When Zn2Al2O5 (R3m) (temperature: 300) is calculated with Boltzmann equation in the hybrid HSE06, the HSE06-BTE ⟨κ_l⟩ at 300 K is 15.40 W m⁻¹ K⁻¹, the HSE06-BTE phonon thermal conductivity at 300 K, minimised over all directions is 11.19 W m⁻¹ K⁻¹, the κ_L,max/κ_L,min at 300 K (HSE06, BTE) is 1.57, the phonon ⟨Γ/ω⟩ at 300 K (HSE06, BTE) is 2.08 % and the fractional contribution of the wave-like channel to κ_ph at T = 300 K (BTE, HSE06 force constants) is 2.92 %. When Ga2CuAsTe2 (I-4m2) is calculated with r2SCAN+rVV10, without spin-orbit coupling, over all directions, the conduction-band effective mass is 0.07 m₀. When Mo5Ta (C2/m) is calculated with r2SCAN+rVV10, the magnetic moment per atom is 0.00 μ_B/atom. We ran DFT (r2SCAN) on an AuMg11Ba(041) slab (C2/m) and found that its vacuum work function is 3.54 eV. We ran DFT (r2SCAN) on Sr3Pd4As4 (Immm) and found that its calculated band-gap energy is 0.00 eV. We ran Boltzmann equation in PET-MAD, on a structure that the potential relaxed and DFT didn't on Y2NS (R-3m) (temperature: 300) (remark: without scattering by electrons; metallic, and in good metals electrons carry most of the heat; the lattice part leaves out scattering by electrons, so may be too high) and found that its κ_L along b at 300 K (BTE, MLIP) is 13.85 W m⁻¹ K⁻¹ and its lattice thermal conductivity along [001] at 300 K obtained by solving the BTE with MLIP force constants is 12.09 W m⁻¹ K⁻¹. We ran BSE on r2SCAN on CdGaAsS (Pca21) (element: S) and found that its E_CBM − E_peak for the first S K-edge XANES peak (BSE) is -1.4 eV and its linear dichroism at the S 1s absorption edge is 0.07 Mb. When TaTe4I (P-1) is calculated with rev-vdW-DF2, the average volume per atom is 32.2 Å³ per atom.